Calculated properties

At the r2SCAN+rVV10 level, a surface Ru atom (bonded to 9 Ru, and to C and Hf of the adsorbate; 0.1 Å above the adsorbate-free surface's top heavy atom; one of 2 alike) beside intact adsorbed HfCp2Me2 on bare Ru(0001) (coverage 0.99 per nm²) (remark: partly dissociated, with a bond stretched by over 18%) shows a shortest Ru–Ru bond of 2.64 angstrom, a d$_{max}$(Ru–Ru) of 2.85 angstrom, a surface–adsorbate Ru–C bond length of 2.16 angstrom and a surface–adsorbate Ru–Hf bond length of 2.60 angstrom.